Mo vacancy near the interface of amorphous HfO₂ on monolayer MoS₂, distance 3.1 Å from interface 2 into the MoS₂ monolayer, site bonded to 6 S atoms by TASK (remark: one site in one model; the carrier is trapped on other atoms nearby; not converged with the cell's size; the same calculation in HSE06 missed its lab check) → +1/-1 transition energy above the valence-band top of single-layer MoS₂ 0.70 eV, -1/-2 transition energy above the valence-band top of single-layer MoS₂ 1.41 eV